Simulation summary

r2SCAN+rVV10 gives Nd3AsSe3 (P213) (remark: 4f moments left out) a magnetization M of 0.00 μB per atom.